| Compound | System | Method | Frequency below which heat is carried (50%) [cm-1] | Frequency below which heat is carried (90%) [cm-1] |
|---|---|---|---|---|
| L10 NiFe | absolute temperature 600 K | DFT (r2SCAN) | 168 | 237 |